Crystal; Space group; Functional; Result
monoclinic BaMg₂Ga₂N₄; Cm, no. 8; r²SCAN; "elastic constant C11 214 GPa; elastic constant C12 79.5 GPa; elastic constant C13 79.7 GPa; elastic constant C22 256 GPa; elastic constant C23 80.9 GPa; elastic constant C33 213 GPa"
Ag4Te3; Fd-3m; r²SCAN+rVV10; atomic volume 28.1 Å3/atom